1. intermetallic Ti₂PtPdGa₂ [P6̄m2], Ga-site Hg (next to 3 Pd, 2 Pt and 6 Ti), 25% Hg doping: SCAN mean density of states in a window of roughly ±0.4 eV centred on E_F 0.576 states/eV per atom
2. Y3ScO [Pm-3m]: LDA mean density of states in a window of roughly ±0.4 eV centred on E_F 1.185 states/eV per atom
3. intermetallic MgLaSn [P6₃/mmc]: PBEsol mean density of states in a window of roughly ±0.4 eV centred on E_F 0.538 states/eV per atom
4. InAlPSb [P2₁/m], neutral Al vacancy, supercell of 32 atoms: PBEsol mean density of states in a window of roughly ±0.4 eV centred on E_F 0.371 states/eV per atom
5. zirconium ruthenium germanide (Zr₄Ru₇Ge₆) [Im3̄m]: HSE06 mean density of states in a window of roughly ±0.4 eV centred on E_F 0.214 states/eV per atom
6. copper cadmium tin oxide (Cu₃CdSn₂O₆) [P4mm]: BEEF-vdW mean density of states in a window of roughly ±0.4 eV centred on E_F 0.256 states/eV per atom
7. Y2Ni4GeSb3 [C222], Pd substituting for Ni (site 2 of 3), 1 in 12: r2SCAN mean density of states in a window of roughly ±0.4 eV centred on E_F 0.433 states/eV per atom
8. Mg4Ta3TiN8 [R-3m], neutral Mg vacancy (site 2 of 2), 32-atom cell: r2SCAN mean density of states in a window of roughly ±0.4 eV centred on E_F 0.253 states/eV per atom